ordered Ge0.75Si0.25 in R-3m, (0001) plane strained biaxially by +1%; GFN1-xTB (tight binding); energy relative to the unstrained structure: 2.072 meV/atom; average in-plane stress (σxx + σyy)/2 (tensile > 0): 1.398 GPa
RuWMo2 in Fm-3m; SevenNet-0 (machine-learned potential); stiffness matrix element C11: 304.4 GPa; stiffness matrix element C12: 271.3 GPa; stiffness matrix element C44: -10.23 GPa
bcc Ag; AM05; calculated bandgap energy: 0.0 eV [experiment: Ag (phase not stated): band gap = 0 eV (a metal, no gap)]
Li2MnF4 in Cmmm, (001) plane strained biaxially by +1%; PBE+U; calculated bandgap energy: 3.8 eV
InScN2 in P-4m2, +1% biaxial strain in the (001) plane, other dimensions held; DFT (PBEsol); calculated direct band gap: 1.845 eV
TlAlTe2 in I4/mcm; DFT (LDA); bulk modulus K: 33 GPa
2H-GeC, starting prototype: wurtzite; DFT (r2SCAN); relative total energy (R3m phase taken as zero): 4.23 meV/atom
ordered W0.5Mo0.5Si2 in P2, +1.5% [100] uniaxial strain; PET-OMat-S+D3(BJ) (machine-learned potential); energy relative to the unstrained structure: 3.323 meV/atom; uniaxial normal stress (compression negative): 5.274 GPa
murdochite-type Ni6MnO8 in Fm-3m; DFT (r2SCAN) (remark: not the ground state); E_f: -1.3 eV per atom
tetragonal SrZrO3 in I4/mcm, -2% uniaxial strain along [110]; DFT (PBE); effective mass of electrons: 0.72 mₑ
SiC in P63/mmc; DFT (r2SCAN); density: 4.008 g/cm3; average nearest-neighbor distance: 2.025 angstrom; length of lattice vector a: 2.857 angstrom; c-axis length: 4.700 angstrom; minimum nearest-neighbour distance for Si: 2.025 angstrom [experiment: SiC (4H, P63mc): density = 3.21 g/cm³]
RuNi2Al6 in P-3m1; LAK; E_f: -0.3 eV per atom